Computed values

PET-OMat-S (machine-learned potential) gives SnGe6SeTe6 (Cm, #8) a ΔEf of -0.1 eV/atom.

DFT-PBEsol gives Ta2AsP (P-6m2) (P-6m2 order with 62% unlike pairs) (remark: doubtful: it includes the strain energy of another functional's geometry) a ΔEf of -0.8 eV/atom.

SevenNet-l3i5 (machine-learned potential) predicts that AlNaSi (P4/nmm, #129) has a ΔEf of -0.1 eV/atom.

DFT-PBE predicts that Ta2Mg4Se9 (P-3c1, #165) (remark: doubtful: it includes the strain energy of another functional's geometry) has a ΔEf of -0.9 eV/atom.

r2SCAN+SOC predicts that Ge5Si3C2 (Cm) (remark: doubtful: it includes the strain energy of another functional's geometry) has a ΔEf of 0.4 eV/atom.

PBE+U gives Ga3Ru2EuEr2 (Cmcm, #63) a ΔEf of -0.5 eV/atom.

SevenNet-l3i5 (machine-learned potential) gives Sn3C3Si2 (P3m1, #156) a ΔEf of 0.3 eV/atom.

DFT-r2SCAN predicts that ordered InAs0.5Sb0.5 (P-4m2, #115) has a ΔEf of -0.3 eV/atom.